## beta-Ga$_{2}$O$_{3}$ (010) (clean surface), surface O atom (bonded to 4 Ga; 1.6 Å below the adsorbate-free surface's top heavy atom) beside reacted H2S (split into SH (on Ga) and H (on O)), coverage 0.73 per nm²
r2SCAN+rVV10 results
remark: the surface is metastable, as it has a lower form; other products may be lower
minimum O–Ga bond length: 1.92 Å
distance from O to its farthest bonded Ga neighbor: 2.12 Å